Simulation summary

compound; system; method; remark; result
N at the Σ17 (410)[001] symmetric tilt grain boundary in fcc Cu; one solute atom per 0.79 nm²; RPBE; the same calculation in r2SCAN missed its lab check; segregation energy from an interstitial site in bulk Cu (negative if bound) (most stable site) -0.84 eV
O at the Cu(111)/TiN(111) coincidence interface with Ti-terminated TiN; substituting for Cu on the interface plane, one solute atom per 0.66 nm², matched at 4:3 surface cells, rotated by 30°, TiN strained by -2.4% and -2.4%; DFT-r2SCAN; "not checked against measurements; an idealized interface, with no sites tried inside the TiN; the solute relaxes over 1 Å off that site"; segregation energy from an interstitial site in bulk Cu (negative if bound) -2.35 eV
C at the coincidence interface of Cu(111) with Si-terminated 3C-SiC(111); one solute atom per 0.72 nm², matched at 13:9 surface cells, rotated by 13.9°, SiC strained by -1.4% and -1.4%; DFT-r2SCAN; "not checked against measurements; an idealized interface, with no sites tried inside the SiC"; segregation energy from an interstitial site in bulk Cu (negative if bound) (most stable site) -0.48 eV
N at the coincidence interface of Cu(111) with N-terminated wurtzite AlN(000-1); substituting for Cu 1.8 Å from the interface plane, one solute atom per 0.72 nm², matched at 13:9 surface cells, rotated by 13.9°, AlN strained by -2.2% and -2.2%; DFT-r2SCAN; "not checked against measurements; an idealized interface, with no sites tried inside the AlN; the cell's two interfaces act on each other across the thin layer; the solute relaxes over 1 Å off that site"; segregation energy from an interstitial site in bulk Cu (negative if bound) -0.20 eV